At the rev-vdW-DF2 with HSE06 band edges level, Ca on Pb's site in galena (PbS) [Fm-3m] (with the pure elements as reservoirs) (remark: not checked against measurements) shows an energy of defect formation with the Fermi level at the gap centre of -3.31 eV and a ground-state defect charge for EF − EV = Eg/2 of 0.00 e.
According to rev-vdW-DF2 with HSE06 band edges, Rh_Y in trigonal YOF (μi = μi(pure element) for every species) (remark: not checked against measurements) has an energy of defect formation with the Fermi level at the gap centre of 9.85 eV and a ground-state defect charge for EF − EV = Eg/2 of -1 e.
According to DFT-HSE06, Sn_Ga in ordered Ga₀.₇₅Al₀.₂₅P [No. 215] (chemically ordered alloy, elemental reservoirs (Δμi = 0 for all species)) (remark: not checked against measurements) has an energy of defect formation with the Fermi level at the gap centre of 1.27 eV, a ground-state defect charge for EF − EV = Eg/2 of 1 e, a defect formation energy at the valence band maximum (q = +1) of 0.13 eV and a defect formation energy at the valence band maximum (q = 0) of 2.27 eV.
At the r²SCAN with HSE06 band edges level, Ce_In in ordered In₀.₅Al₀.₅P [No. 115] (μi = μi(pure element) for every species) (remark: not checked against measurements) shows an energy of defect formation with the Fermi level at the gap centre of -0.50 eV and a ground-state defect charge for EF − EV = Eg/2 of 0.00 e.
At the rev-vdW-DF2 with HSE06 band edges level, O_Te in rhombohedral Bi₂Te₃ (at the 6c position surrounded by 3 Bi and 2 Te atoms at 3.36 Å on average, taking μ from the elemental phases) (remark: not checked against measurements) shows an energy of defect formation with the Fermi level at the gap centre of -0.68 eV and a ground-state defect charge for EF − EV = Eg/2 of 0.00 e.
According to rev-vdW-DF2 with HSE06 band edges, Ag_Ba in rhombohedral TiBaO₃ [No. 160] (μi = μi(pure element) for every species) (remark: not checked against measurements) has an energy of defect formation with the Fermi level at the gap centre of 6.96 eV and a ground-state defect charge for EF − EV = Eg/2 of -1 e.
According to r²SCAN with HSE06 band edges, Se_O in wurtzite BeO (μi = μi(pure element) for every species) (remark: not converged with the cell's size; not checked against measurements) has an energy of defect formation with the Fermi level at the gap centre of 8.96 eV and a ground-state defect charge for EF − EV = Eg/2 of 0.00 e.
According to DFT-HSE06, Ti on In's site in InAl3As4 [P-43m] (an ordered alloy, with the pure elements as reservoirs) (remark: a hybrid suits this metal reservoir poorly; not checked against measurements) has an energy of defect formation with the Fermi level at the gap centre of 0.03 eV, a ground-state defect charge for EF − EV = Eg/2 of 0.00 e, a defect formation energy at the valence band maximum (q = +1) of -0.54 eV, a defect formation energy at the valence band maximum (q = 0) of 0.03 eV and a defect formation energy at the valence band maximum (q = -1) of 1.59 eV.
At the r²SCAN with HSE06 band edges level, W_Sn in ordered inverse spinel SnZn₂O₄ [No. 91] (μi = μi(pure element) for every species) (remark: not checked against measurements) shows an energy of defect formation with the Fermi level at the gap centre of -2.53 eV and a ground-state defect charge for EF − EV = Eg/2 of 2 e.
According to rev-vdW-DF2 with HSE06 band edges, P_Al in ordered AlSb₀.₅As₀.₅ [No. 115] (chemically ordered alloy, elemental reservoirs (Δμi = 0 for all species)) (remark: not checked against measurements) has an energy of defect formation with the Fermi level at the gap centre of 2.06 eV and a ground-state defect charge for EF − EV = Eg/2 of 0.00 e.
At the DFT-HSE06 level, interstitial Zn in Ge4Se3S [P-1] (an ordered alloy, with the pure elements as reservoirs) (remark: a lower state may be missing; not checked against measurements) shows an energy of defect formation with the Fermi level at the gap centre of 0.78 eV, a ground-state defect charge for EF − EV = Eg/2 of 2 e, a defect formation energy at the valence band maximum (q = +2) of -0.68 eV and a defect formation energy at the valence band maximum (q = 0) of 0.86 eV.
At the DFT-HSE06 level, Br_O in tetragonal perovskite TiPbO₃ (Wyckoff position 1b, coordinated by 1 Ti at an average distance of 1.76 Å, chemical potentials referenced to the elemental phases (Δμi = 0)) (remark: not checked against measurements) shows an energy of defect formation with the Fermi level at the gap centre of 2.94 eV, a ground-state defect charge for EF − EV = Eg/2 of 1 e, a defect formation energy at the valence band maximum (q = +1) of 1.39 eV and a defect formation energy at the valence band maximum (q = 0) of 3.79 eV.
According to rev-vdW-DF2 with HSE06 band edges, Tiᵢ in 1T-HfS₂ (μi = μi(pure element) for every species) (remark: a lower state may be missing; not checked against measurements) has an energy of defect formation with the Fermi level at the gap centre of -2.17 eV and a ground-state defect charge for EF − EV = Eg/2 of 3 e.
According to r²SCAN+rVV10 with HSE06 band edges, aluminum-site vanadium in AlSb (μi = μi(pure element) for every species) (remark: not checked against measurements) has an energy of defect formation with the Fermi level at the gap centre of 1.30 eV and a ground-state defect charge for EF − EV = Eg/2 of 0.00 e.
According to DFT-HSE06, Ir_Ti in TiZrPb₂O₆ [No. 160] (μi = μi(pure element) for every species) (remark: a hybrid suits this metal reservoir poorly; not checked against measurements) has an energy of defect formation with the Fermi level at the gap centre of 7.70 eV, a ground-state defect charge for EF − EV = Eg/2 of -1 e, a defect formation energy at the valence band maximum (q = +3) of 5.71 eV, a defect formation energy at the valence band maximum (q = +2) of 5.71 eV, a defect formation energy at the valence band maximum (q = +1) of 6.61 eV and a defect formation energy at the valence band maximum (q = 0) of 7.91 eV.
According to r²SCAN with HSE06 band edges, Be_Mg in ordered Mg₀.₁₂₅Zn₀.₈₇₅Se [No. 216] (chemically ordered alloy, elemental reservoirs (Δμi = 0 for all species)) (remark: not checked against measurements) has an energy of defect formation with the Fermi level at the gap centre of 1.05 eV and a ground-state defect charge for EF − EV = Eg/2 of 0.00 e.
At the rev-vdW-DF2 with HSE06 band edges level, Pt_Al in ordered Ga₀.₈₇₅Al₀.₁₂₅As [No. 216] (chemically ordered alloy, elemental reservoirs (Δμi = 0 for all species)) (remark: not checked against measurements) shows an energy of defect formation with the Fermi level at the gap centre of 2.07 eV and a ground-state defect charge for EF − EV = Eg/2 of 0.00 e.
According to r²SCAN with HSE06 band edges, Feᵢ in ordered Hf₀.₅Zr₀.₅O₂ [No. 4] (chemically ordered alloy, elemental reservoirs (Δμi = 0 for all species)) (remark: a lower state may be missing; not checked against measurements) has an energy of defect formation with the Fermi level at the gap centre of 3.05 eV and a ground-state defect charge for EF − EV = Eg/2 of 2 e.
At the DFT-HSE06 level, vanadium (V, which isn't a vacancy) on Al's site in YAl3N4 [Cm] (an ordered alloy, on the 2a site with 4 N neighbours at a mean 1.95 Å, with the pure elements as reservoirs) (remark: a hybrid suits this metal reservoir poorly; not checked against measurements) shows an energy of defect formation with the Fermi level at the gap centre of 0.57 eV, a ground-state defect charge for EF − EV = Eg/2 of 1 e, a defect formation energy at the valence band maximum (q = +2) of -2.56 eV, a defect formation energy at the valence band maximum (q = +1) of -1.29 eV, a defect formation energy at the valence band maximum (q = 0) of 0.60 eV and a defect formation energy at the valence band maximum (q = -1) of 4.14 eV.
At the DFT-HSE06 level, Ir on Al's site in Al8SbAs7 [F-43m] (an ordered alloy, on the 16e site with 3 As + 1 Sb neighbours at a mean 2.49 Å, with the pure elements as reservoirs) (remark: a hybrid suits this metal reservoir poorly; not checked against measurements) shows an energy of defect formation with the Fermi level at the gap centre of 2.54 eV, a ground-state defect charge for EF − EV = Eg/2 of 0.00 e, a defect formation energy at the valence band maximum (q = +2) of 1.79 eV, a defect formation energy at the valence band maximum (q = +1) of 1.92 eV, a defect formation energy at the valence band maximum (q = 0) of 2.54 eV and a defect formation energy at the valence band maximum (q = -1) of 3.81 eV.
At the DFT-HSE06 level, Niᵢ in orthorhombic Sb₂Se₃ [No. 62] (μi = μi(pure element) for every species) (remark: a lower state may be missing; a hybrid suits this metal reservoir poorly; not checked against measurements) shows an energy of defect formation with the Fermi level at the gap centre of -0.04 eV, a ground-state defect charge for EF − EV = Eg/2 of 1 e, a defect formation energy at the valence band maximum (q = +3) of -0.96 eV, a defect formation energy at the valence band maximum (q = +1) of -0.76 eV and a defect formation energy at the valence band maximum (q = 0) of 0.50 eV.
According to rev-vdW-DF2 with HSE06 band edges, Fe on Nb's site in ferroelectric LiNbO3 [R3c] (with the pure elements as reservoirs) (remark: not checked against measurements) has an energy of defect formation with the Fermi level at the gap centre of 6.83 eV and a ground-state defect charge for EF − EV = Eg/2 of -1 e.
At the DFT-HSE06 level, Y on Cd's site in zinc-blende CdTe [F-43m] (with the pure elements as reservoirs) (remark: a hybrid suits this metal reservoir poorly; not checked against measurements) shows an energy of defect formation with the Fermi level at the gap centre of -1.79 eV, a ground-state defect charge for EF − EV = Eg/2 of 1 e and a defect formation energy at the valence band maximum (q = +1) of -2.58 eV.
At the DFT-HSE06 level, Ta_Cd in ordered Mg₀.₇₅Cd₀.₂₅Te [No. 215] (chemically ordered alloy, elemental reservoirs (Δμi = 0 for all species)) (remark: a hybrid suits this metal reservoir poorly; not checked against measurements) shows an energy of defect formation with the Fermi level at the gap centre of 2.72 eV, a ground-state defect charge for EF − EV = Eg/2 of 1 e, a defect formation energy at the valence band maximum (q = +3) of 0.63 eV, a defect formation energy at the valence band maximum (q = +2) of 0.73 eV, a defect formation energy at the valence band maximum (q = +1) of 1.35 eV and a defect formation energy at the valence band maximum (q = 0) of 3.48 eV.